According to DD-PBE0 on HSE06 geometries, a silicon–vacancy defect pair (Si<sub>Hf</sub>–V<sub>O</sub>) in HfO<sub>2</sub> [Pca2<sub>1</sub>, orthorhombic] (charge -1, spin 1/2, on the O site with 3 Hf at a mean 2.10 Å, about C1 symmetry, nucleus: Hf with 7 O at 2.07 to 2.26 Å, 3.15 Å from the atom with the most spin) (remark: the electron may be partly the host's own; the isotropic part lacks core polarization) has a ¹⁷⁷Hf Fermi contact hyperfine interaction of -2.29 MHz and a ¹⁷⁷Hf anisotropic hyperfine parameter b (A∥ = a + 2b) of 2.16 MHz.